gaseous Fe(CO)3(thf), name: tricarbonyl(tetrahydrofuran)iron / ωB97X-D3(BJ) / Hirshfeld charge on Fe: 0.00 e / net charge on each carbonyl ligand from Hirshfeld population analysis: -0.10 e / Hirshfeld partial charge on the C4H8O ligand: 0.26 e / Hirshfeld ρ_s(Fe): 2.00 / Hirshfeld spin population per carbonyl ligand: -0.03 / Hirshfeld spin population on the tetrahydrofuran ligand: 0.07